DFT results

| crystal | space group | measured | functional | result |
|---|---|---|---|---|
| Ta$_{5}$Ge$_{3}$ | I4/mcm | resistivity 159.9 μΩ cm (α, 298 K) | the Boltzmann equation for a metal (on r2SCAN's electron-phonon coupling, with PBEsol's spin-orbit correction) | electron mean free path λ at room temperature (r2SCAN, with any SOC correction) 4.6 nm; electron-phonon resistivity ρ$_{e}$-ph at room temperature 41.74 μΩ·cm; electrical resistivity of a square nanowire 8 nm wide at room temperature (r2SCAN, with any SOC correction) 55.1 μΩ·cm; Drude momentum relaxation time of electrons at room temperature in r2SCAN, with any spin-orbit coupling correction included 9.1 fs; resistivity along the most resistive direction divided by that along the least resistive (r²SCAN, any spin-orbit correction included) 1.21; r2SCAN electron-phonon resistivity at room temperature in the lowest-resistivity direction, including any SOC correction 39.34 μΩ·cm |
| CaSc$_{4}$Ge$_{3}$O$_{13}$ | P6$_{3}$ | - | r²SCAN | net magnetic moment μ 0.0 μB/atom |